Task: estimate the r2SCAN+rVV10 result for CsAuCl4 (#15).
Answer: root-mean-square displacement of chlorine atoms along a at 298 K 0.211 Å, b-axis RMS displacement of Cl at 298 K 0.194 Å and root-mean-square displacement of chlorine along the c axis at 298 K 0.220 Å

Q: What does DFT-r2SCAN give for RbZn(HSeO3)2Br (#13)?
A: The root-mean-square displacement of bromine atoms along a at 298 K is 0.151 Å, the b-axis RMS displacement of Br at 298 K is 0.135 Å, the root-mean-square displacement of bromine along the c axis at 298 K is 0.163 Å, the root-mean-square displacement of oxygen atoms along a at 298 K is 0.138 Å, the b-axis RMS displacement of O at 298 K is 0.154 Å and the root-mean-square displacement of oxygen along the c axis at 298 K is 0.132 Å.

Q: What does r2SCAN+U give for beta-LiVO(PO4)?
A: The root-mean-square displacement of phosphorus atoms along a at 298 K is 0.067 Å, the b-axis RMS displacement of P at 298 K is 0.057 Å, the root-mean-square displacement of phosphorus along the c axis at 298 K is 0.058 Å, the root-mean-square displacement of oxygen atoms along a at 298 K is 0.088 Å, the b-axis RMS displacement of O at 298 K is 0.090 Å and the root-mean-square displacement of oxygen along the c axis at 298 K is 0.080 Å.

Task: estimate the DFT-r2SCAN result for epsilon-Fe2N.
Answer: root-mean-square displacement of iron along the c axis at 298 K 0.070 Å, root-mean-square displacement of iron perpendicular to the c axis at 298 K 0.074 Å, root-mean-square displacement of nitrogen along the c axis at 298 K 0.074 Å and root-mean-square displacement of nitrogen perpendicular to the c axis at 298 K 0.071 Å

Q: What does r2SCAN+U give for SrMn3(PO4)3 (#74)?
A: The root-mean-square displacement of phosphorus atoms along a at 298 K is 0.070 Å, the b-axis RMS displacement of P at 298 K is 0.068 Å, the root-mean-square displacement of phosphorus along the c axis at 298 K is 0.067 Å, the root-mean-square displacement of oxygen atoms along a at 298 K is 0.092 Å, the b-axis RMS displacement of O at 298 K is 0.089 Å and the root-mean-square displacement of oxygen along the c axis at 298 K is 0.088 Å.

Q: What does r2SCAN+U give for Mn2Pd3O8 (#12)?
A: The root-mean-square displacement of manganese atoms along a at 298 K is 0.082 Å, the b-axis RMS displacement of Mn at 298 K is 0.077 Å, the root-mean-square displacement of manganese along the c axis at 298 K is 0.090 Å, the root-mean-square displacement of palladium atoms along a at 298 K is 0.073 Å, the b-axis RMS displacement of Pd at 298 K is 0.059 Å and the root-mean-square displacement of palladium along the c axis at 298 K is 0.063 Å.

Q: What does DFT-r2SCAN give for PbFCl-type NdOCl?
A: The root-mean-square displacement of neodymium along the c axis at 298 K is 0.077 Å, the root-mean-square displacement of neodymium perpendicular to the c axis at 298 K is 0.070 Å, the root-mean-square displacement of oxygen along the c axis at 298 K is 0.091 Å, the root-mean-square displacement of oxygen perpendicular to the c axis at 298 K is 0.074 Å, the root-mean-square displacement of chlorine along the c axis at 298 K is 0.096 Å and the root-mean-square displacement of chlorine perpendicular to the c axis at 298 K is 0.113 Å.

Task: estimate the DFT-r2SCAN result for Sr6GaRu2O12 (C2/m).
Answer: root-mean-square displacement of strontium atoms along a at 298 K 0.086 Å, b-axis RMS displacement of Sr at 298 K 0.086 Å, root-mean-square displacement of strontium along the c axis at 298 K 0.070 Å, root-mean-square displacement of gallium atoms along a at 298 K 0.060 Å, b-axis RMS displacement of Ga at 298 K 0.059 Å and root-mean-square displacement of gallium along the c axis at 298 K 0.064 Å

Task: estimate the r2SCAN+rVV10 result for RbAgTe (P63/mmc).
Answer: root-mean-square displacement of rubidium along the c axis at 298 K 0.134 Å, root-mean-square displacement of rubidium perpendicular to the c axis at 298 K 0.149 Å, root-mean-square displacement of silver along the c axis at 298 K 0.163 Å, root-mean-square displacement of silver perpendicular to the c axis at 298 K 0.128 Å, root-mean-square displacement of tellurium along the c axis at 298 K 0.162 Å and root-mean-square displacement of tellurium perpendicular to the c axis at 298 K 0.109 Å

Task: estimate the DFT-r2SCAN result for ScIn3S6 (#146).
Answer: root-mean-square displacement of scandium along the c axis at 298 K 0.101 Å, root-mean-square displacement of scandium perpendicular to the c axis at 298 K 0.094 Å, root-mean-square displacement of indium along the c axis at 298 K 0.109 Å, root-mean-square displacement of indium perpendicular to the c axis at 298 K 0.097 Å, root-mean-square displacement of sulfur along the c axis at 298 K 0.103 Å and root-mean-square displacement of sulfur perpendicular to the c axis at 298 K 0.093 Å

Q: What does DFT-r2SCAN give for Er2(C2O4)(HPO3)2·4H2O (#2)?
A: The root-mean-square displacement of carbon atoms along a at 298 K is 0.116 Å, the b-axis RMS displacement of C at 298 K is 0.097 Å, the root-mean-square displacement of carbon along the c axis at 298 K is 0.100 Å, the root-mean-square displacement of phosphorus atoms along a at 298 K is 0.071 Å, the b-axis RMS displacement of P at 298 K is 0.079 Å and the root-mean-square displacement of phosphorus along the c axis at 298 K is 0.099 Å.

Q: What does DFT-r2SCAN give for ScNiGe (Pnma)?
A: The root-mean-square displacement of germanium atoms along a at 298 K is 0.081 Å, the b-axis RMS displacement of Ge at 298 K is 0.066 Å and the root-mean-square displacement of germanium along the c axis at 298 K is 0.072 Å.

Q: What does DFT-r2SCAN give for CuMgZn2Se4 (#121)?
A: The root-mean-square displacement of copper along the c axis at 298 K is 0.113 Å, the root-mean-square displacement of copper perpendicular to the c axis at 298 K is 0.128 Å, the root-mean-square displacement of magnesium along the c axis at 298 K is 0.124 Å, the root-mean-square displacement of magnesium perpendicular to the c axis at 298 K is 0.127 Å, the root-mean-square displacement of zinc along the c axis at 298 K is 0.123 Å and the root-mean-square displacement of zinc perpendicular to the c axis at 298 K is 0.123 Å.

Q: What does DFT-r2SCAN give for wurtz-stannite Ag2CdGeS4?
A: The root-mean-square displacement of germanium atoms along a at 298 K is 0.105 Å, the b-axis RMS displacement of Ge at 298 K is 0.110 Å, the root-mean-square displacement of germanium along the c axis at 298 K is 0.107 Å, the root-mean-square displacement of sulfur atoms along a at 298 K is 0.134 Å, the b-axis RMS displacement of S at 298 K is 0.127 Å and the root-mean-square displacement of sulfur along the c axis at 298 K is 0.127 Å.

Q: What does r2SCAN+U give for Li2NiO2 (#71)?
A: The root-mean-square displacement of lithium atoms along a at 298 K is 0.099 Å, the b-axis RMS displacement of Li at 298 K is 0.094 Å, the root-mean-square displacement of lithium along the c axis at 298 K is 0.105 Å, the root-mean-square displacement of nickel atoms along a at 298 K is 0.054 Å, the b-axis RMS displacement of Ni at 298 K is 0.079 Å and the root-mean-square displacement of nickel along the c axis at 298 K is 0.062 Å.

Q: What does r2SCAN+U give for Co3TeO8 (#186)?
A: The root-mean-square displacement of cobalt along the c axis at 298 K is 0.056 Å, the root-mean-square displacement of cobalt perpendicular to the c axis at 298 K is 0.051 Å, the root-mean-square displacement of tellurium along the c axis at 298 K is 0.047 Å, the root-mean-square displacement of tellurium perpendicular to the c axis at 298 K is 0.052 Å, the root-mean-square displacement of oxygen along the c axis at 298 K is 0.069 Å and the root-mean-square displacement of oxygen perpendicular to the c axis at 298 K is 0.064 Å.

Q: What does r2SCAN+rVV10 give for BaAgBi (#194)?
A: The root-mean-square displacement of barium along the c axis at 298 K is 0.108 Å, the root-mean-square displacement of barium perpendicular to the c axis at 298 K is 0.112 Å, the root-mean-square displacement of silver along the c axis at 298 K is 0.162 Å, the root-mean-square displacement of silver perpendicular to the c axis at 298 K is 0.111 Å, the root-mean-square displacement of bismuth along the c axis at 298 K is 0.141 Å and the root-mean-square displacement of bismuth perpendicular to the c axis at 298 K is 0.093 Å.

Task: estimate the DFT-r2SCAN result for Na2HPO4 (#14).
Answer: root-mean-square displacement of phosphorus atoms along a at 298 K 0.093 Å, b-axis RMS displacement of P at 298 K 0.088 Å, root-mean-square displacement of phosphorus along the c axis at 298 K 0.091 Å, root-mean-square displacement of oxygen atoms along a at 298 K 0.125 Å, b-axis RMS displacement of O at 298 K 0.114 Å and root-mean-square displacement of oxygen along the c axis at 298 K 0.123 Å

Q: What does r2SCAN+rVV10 give for beta-BiI?
A: The root-mean-square displacement of bismuth atoms along a at 298 K is 0.152 Å, the b-axis RMS displacement of Bi at 298 K is 0.131 Å, the root-mean-square displacement of bismuth along the c axis at 298 K is 0.141 Å, the root-mean-square displacement of iodine atoms along a at 298 K is 0.146 Å, the b-axis RMS displacement of I at 298 K is 0.133 Å and the root-mean-square displacement of iodine along the c axis at 298 K is 0.198 Å.

Task: estimate the DFT-r2SCAN result for YbPdGa2 (#63).
Answer: root-mean-square displacement of ytterbium atoms along a at 298 K 0.092 Å, b-axis RMS displacement of Yb at 298 K 0.090 Å, root-mean-square displacement of ytterbium along the c axis at 298 K 0.105 Å, root-mean-square displacement of palladium atoms along a at 298 K 0.085 Å, b-axis RMS displacement of Pd at 298 K 0.087 Å and root-mean-square displacement of palladium along the c axis at 298 K 0.109 Å

Task: estimate the DFT-r2SCAN result for ZrTeO5 (#15).
Answer: root-mean-square displacement of oxygen atoms along a at 298 K 0.085 Å, b-axis RMS displacement of O at 298 K 0.081 Å and root-mean-square displacement of oxygen along the c axis at 298 K 0.088 Å

Task: estimate the r2SCAN+rVV10 result for Mg2HgCdSe4 (#121).
Answer: root-mean-square displacement of selenium along the c axis at 298 K 0.125 Å and root-mean-square displacement of selenium perpendicular to the c axis at 298 K 0.126 Å

Task: estimate the DFT-r2SCAN result for Mg2Rh3O8 (#12).
Answer: root-mean-square displacement of magnesium atoms along a at 298 K 0.080 Å, b-axis RMS displacement of Mg at 298 K 0.076 Å, root-mean-square displacement of magnesium along the c axis at 298 K 0.088 Å, root-mean-square displacement of rhodium atoms along a at 298 K 0.071 Å, b-axis RMS displacement of Rh at 298 K 0.059 Å and root-mean-square displacement of rhodium along the c axis at 298 K 0.062 Å

Q: What does r2SCAN+U give for CaNi2F6 (#162)?
A: The root-mean-square displacement of calcium along the c axis at 298 K is 0.080 Å, the root-mean-square displacement of calcium perpendicular to the c axis at 298 K is 0.090 Å, the root-mean-square displacement of nickel along the c axis at 298 K is 0.093 Å, the root-mean-square displacement of nickel perpendicular to the c axis at 298 K is 0.079 Å, the root-mean-square displacement of fluorine along the c axis at 298 K is 0.115 Å and the root-mean-square displacement of fluorine perpendicular to the c axis at 298 K is 0.105 Å.

Q: What does DFT-r2SCAN give for CoPdP (#129)?
A: The root-mean-square displacement of cobalt along the c axis at 298 K is 0.071 Å, the root-mean-square displacement of cobalt perpendicular to the c axis at 298 K is 0.060 Å, the root-mean-square displacement of palladium along the c axis at 298 K is 0.070 Å, the root-mean-square displacement of palladium perpendicular to the c axis at 298 K is 0.099 Å, the root-mean-square displacement of phosphorus along the c axis at 298 K is 0.061 Å and the root-mean-square displacement of phosphorus perpendicular to the c axis at 298 K is 0.070 Å.

Task: estimate the DFT-r2SCAN result for La2OS2 (#36).
Answer: root-mean-square displacement of lanthanum atoms along a at 298 K 0.072 Å, b-axis RMS displacement of La at 298 K 0.088 Å, root-mean-square displacement of lanthanum along the c axis at 298 K 0.087 Å, root-mean-square displacement of oxygen atoms along a at 298 K 0.079 Å, b-axis RMS displacement of O at 298 K 0.103 Å and root-mean-square displacement of oxygen along the c axis at 298 K 0.111 Å

Q: What does r2SCAN+rVV10 give for ordered InAs0.25P0.75 (#38)?
A: The root-mean-square displacement of indium atoms along a at 298 K is 0.103 Å, the b-axis RMS displacement of In at 298 K is 0.105 Å, the root-mean-square displacement of indium along the c axis at 298 K is 0.104 Å, the root-mean-square displacement of arsenic atoms along a at 298 K is 0.100 Å, the b-axis RMS displacement of As at 298 K is 0.099 Å and the root-mean-square displacement of arsenic along the c axis at 298 K is 0.098 Å.

Q: What does DFT-r2SCAN give for HoOCl (#129)?
A: The root-mean-square displacement of holmium along the c axis at 298 K is 0.088 Å, the root-mean-square displacement of holmium perpendicular to the c axis at 298 K is 0.070 Å, the root-mean-square displacement of oxygen along the c axis at 298 K is 0.100 Å, the root-mean-square displacement of oxygen perpendicular to the c axis at 298 K is 0.069 Å, the root-mean-square displacement of chlorine along the c axis at 298 K is 0.103 Å and the root-mean-square displacement of chlorine perpendicular to the c axis at 298 K is 0.115 Å.

Q: What does DFT-r2SCAN give for Zr2Ru3Sb2 (#160)?
A: The root-mean-square displacement of zirconium along the c axis at 298 K is 0.060 Å, the root-mean-square displacement of zirconium perpendicular to the c axis at 298 K is 0.060 Å, the root-mean-square displacement of ruthenium along the c axis at 298 K is 0.059 Å, the root-mean-square displacement of ruthenium perpendicular to the c axis at 298 K is 0.058 Å, the root-mean-square displacement of antimony along the c axis at 298 K is 0.062 Å and the root-mean-square displacement of antimony perpendicular to the c axis at 298 K is 0.060 Å.

Task: estimate the DFT-r2SCAN result for Ba3TiSn2O9 (#164).
Answer: root-mean-square displacement of oxygen along the c axis at 298 K 0.081 Å and root-mean-square displacement of oxygen perpendicular to the c axis at 298 K 0.081 Å

Task: estimate the DFT-r2SCAN result for GeIrSe (#4).
Answer: root-mean-square displacement of selenium atoms along a at 298 K 0.061 Å, b-axis RMS displacement of Se at 298 K 0.059 Å and root-mean-square displacement of selenium along the c axis at 298 K 0.060 Å

Q: What does r2SCAN+rVV10 give for K6IBr5 (#12)?
A: The root-mean-square displacement of potassium atoms along a at 298 K is 0.168 Å, the b-axis RMS displacement of K at 298 K is 0.168 Å, the root-mean-square displacement of potassium along the c axis at 298 K is 0.168 Å, the root-mean-square displacement of iodine atoms along a at 298 K is 0.161 Å, the b-axis RMS displacement of I at 298 K is 0.163 Å and the root-mean-square displacement of iodine along the c axis at 298 K is 0.162 Å.